Simulation summary

Compound & Symmetry & Functional & Remark & Top optical phonon [cm⁻¹] \\
\hline
rock-salt titanium carbide & Fm$\bar{3}$m & DFT-PBEsol & without LO-TO splitting & 541 \\
CaCuOSe & Pmmm & DFT (LDA) & without LO-TO splitting & 444 \\
hafnium titanium niobium nitride (HfTiNb$_{2}$N$_{4}$) & P2/m & PET-OMat-S (machine-learned potential) & without LO-TO splitting & 563 \\
Tl2In2IClBr2 & P4mm & PET-OMAD-S (machine-learned potential) & without LO-TO splitting & 108 \\